We ran DFT (r2SCAN) on Mn$_3$InC (Pm$\bar{3}$m) (remark: the magnetic order is undecided) and found that its net moment is 0.0 μB per atom.
We ran DFT (r2SCAN) on Ca$_3$Pd$_3$Ga$_8$ (Immm) and found that its net moment is 0.0 μB per atom.
When InGeS3 (P-31m) is calculated with DFT (r2SCAN), the net moment is 0.0 μB per atom.
We ran DFT (r2SCAN) on Pa$_3$Ge (Pm$\bar{3}$m) and found that its net moment is 0.0 μB per atom.
We ran DFT (r2SCAN) on SrSn$_3$ (I4/mmm) and found that its net moment is 0.0 μB per atom.
When YIrAl (Pnma) is calculated with DFT (r2SCAN), the net moment is 0.0 μB per atom.
When Ti8ON7 (Fm-3m) is calculated with DFT (r2SCAN), the net moment is 0.0 μB per atom.
When Ba$_3$As$_{14}$ (P2$_1$/c) is calculated with SCAN, the net moment is 0.0 μB per atom.
When CaNi$_3$Al$_2$ (P6/mmm) is calculated with r²SCAN+rVV10, the net moment is 0.0 μB per atom.
We ran revTPSS on FeAl (P4/mmm) and found that its net moment is 0.0 μB per atom.
We ran DFT (r2SCAN) on K$_2$GeSe$_3$ (P$\bar{1}$) and found that its net moment is 0.0 μB per atom.
When Ba$_2$Ti$_3$O$_8$ (C2/c) is calculated with r²SCAN+U, the net moment is 0.0 μB per atom.
When TaNiP (P$\bar{6}$2m) is calculated with DFT (r2SCAN), the net moment is 0.0 μB per atom.
We ran DFT (r2SCAN) on Ca4Ni3C5 (C2/m) and found that its net moment is 0.0 μB per atom.
We ran DFT (r2SCAN) on BaGdCuTe$_3$ (Cmcm) (remark: the magnetic order is undecided) and found that its net moment is 0.0 μB per atom.
When CaMg$_3$Si$_4$O$_{12}$ (C2) is calculated with DFT (r2SCAN), the net moment is 0.0 μB per atom.
We ran r²SCAN+rVV10 on Cd$_2$ZnTe$_3$ (Cc) and found that its net moment is 0.0 μB per atom.
When Pr$_2$Cu$_2$Ag (Cmmm) is calculated with DFT (r2SCAN) (remark: 4f moments left out), the net moment is 0.0 μB per atom.
We ran DFT (r2SCAN) on TiNb2C2 (C2/c) and found that its net moment is 0.0 μB per atom.
We ran DFT (r2SCAN) on SmMnSi (P4/nmm) (remark: 4f moments left out) and found that its net moment is 0.0 μB per atom.
We ran DFT (r2SCAN) on Y12Co5Bi (Immm) (remark: the magnetic order is undecided) and found that its net moment is 0.0 μB per atom.
When Cd$_3$Ga$_2$Te$_6$ (C2) is calculated with DFT (r2SCAN), the net moment is 0.0 μB per atom.
We ran DFT (r2SCAN) on Ba$_3$Lu$_2$O$_6$ (I4/mmm) and found that its net moment is 0.0 μB per atom.
When BaLa2MnS5 (I4/mcm) is calculated with DFT (r2SCAN), the net moment is 0.0 μB per atom.